Computed values

When a C atom (in C2H6, which has no bond to the surface; bonded to 3 H and C; one of 2 alike) of reacted InMe3 (split into CH3ClIn (with Cl from the slab, on Si) and C2H6 (with no bond to the surface)) on Si0.5Ge0.5(100)-(2×1), with one Cl on each dimer atom (coverage 0.82 per nm²) is calculated with r²SCAN+rVV10 (remark: one random arrangement of the alloy; other products may be lower), the bond length d(C-H) is 1.09 angstrom, the d_C-C is 1.52 angstrom and the height relative to the topmost heavy atom of the surface before adsorption is 3.8 angstrom.

We ran r²SCAN+rVV10 on a C atom (in C2H5; bonded to 2 H and C, and to 3 Ta of the surface) of reacted ZnEt2 (split into C2H5Zn (on Ta) and C2H5 (on Ta)) on bare Ta(110) (coverage 0.81 per nm²) (remark: other products may be lower) and found that its bond length d(C-H) is 1.13 angstrom, its d_C-C is 1.53 angstrom, its shortest adsorbate–surface C–Ta distance is 2.33 angstrom, its d_max(C–Ta_surf) is 2.47 angstrom and its height relative to the topmost heavy atom of the surface before adsorption is 1.7 angstrom.

When a C atom (in C9H17N2Zr; bonded to 3 H and N; one of 4 alike) of the adsorbed product of the step O-H* + ZrCp(NMe2)3 → O-Zr(C5H5)(NMe2)2* + HNMe2 on OH- and H-passivated Ge(100)-2×1 (one of each per dimer, OH lining one side of the row and H the other) (θ = 0.78 nm⁻²) is calculated with r²SCAN+rVV10 (remark: the product may have lower forms), the bond length d(C-H) is 1.10 angstrom, the bond length d(C-N) is 1.45 angstrom and the height relative to the topmost heavy atom of the surface before adsorption is 0.9 angstrom.

We ran r²SCAN+rVV10 on a C atom (bonded to H and 2 C, and to 2 W of the surface; C-C 1.44 to 1.46 Å, C-surface W 2.54 to 2.62 Å) of intact adsorbed benzotriazole on bare W(110) (coverage 0.88 per nm²) and found that its bond length d(C-H) is 1.08 angstrom and its height relative to the topmost heavy atom of the surface before adsorption is 2.3 angstrom.

When a C atom (in C2H5Al; bonded to 3 H and C) of reacted AlEt3 (split into C2H5Al (on Pt) and 2 × C2H5 (on Pt)) on pristine platinum (111) substrate (θ = 0.94 nm⁻²) is calculated with r²SCAN+rVV10 (remark: other products may be lower), the bond length d(C-H) is 1.09 angstrom, the d_C-C is 1.54 angstrom and the height relative to the topmost heavy atom of the surface before adsorption is 4.1 angstrom.

When a C atom (in a molecule with no bond to the surface; bonded to 2 H, C and Ru) of intact adsorbed RuCpEt(CO)2 on low-cristobalite SiO₂ (101) facet terminated by single silanols at 4.9/nm² (θ = 0.61 nm⁻²) is calculated with r²SCAN+rVV10, the bond length d(C-H) is 1.09 angstrom, the d_C-C is 1.52 angstrom, the bond length d(C-Ru) is 2.17 angstrom and the height relative to the topmost heavy atom of the surface before adsorption is 4.6 angstrom.

When a C atom (bonded to H and 2 C, and to Hf of the surface; one of 2 alike) of intact adsorbed Ru(EtCp)2 on bare monoclinic HfO2(001) (coverage 0.95 per nm²) is calculated with r²SCAN+rVV10 (remark: the surface is metastable, as it has a lower form; partly dissociated, with a bond stretched by over 18%; a bond of the surface opens), the bond length d(C-H) is 1.08 angstrom, the d_C-C is 1.40 angstrom, the r(C_ads–Hf_surf) is 2.78 angstrom and the height relative to the topmost heavy atom of the surface before adsorption is 2.1 angstrom.

When a C atom (in CH3In; bonded to 3 H and In) of reacted InMe3 (split into CH3In (on Pd) and 2 × CH3 (on Pd)) on pristine palladium (111) substrate (θ = 0.95 nm⁻²) is calculated with r²SCAN+rVV10 (remark: other products may be lower), the bond length d(C-H) is 1.09 angstrom, the bond length d(C-In) is 2.15 angstrom and the height relative to the topmost heavy atom of the surface before adsorption is 4.2 angstrom.